First-principles data

| Compound | Case | Functional | Remark | Nuclear quadrupole coupling constant C_Q of ¹⁷O [MHz] |
|---|---|---|---|---|
| InGaZnO4 (amorphous, low density, 4.75 g/cm³) | O atom (bonded to 1 Ga and 2 Zn; 3.71 Å from the defect) at interstitial H (charge +1; as a hydroxyl; nearest metals Ga at 2.4 Å, Zn at 2.5 Å, Zn at 2.7 Å, Zn at 2.7 Å and Zn at 3.2 Å) | LAK on r²SCAN geometries | such values missed their lab check; a learned potential made the glass | 5.07 |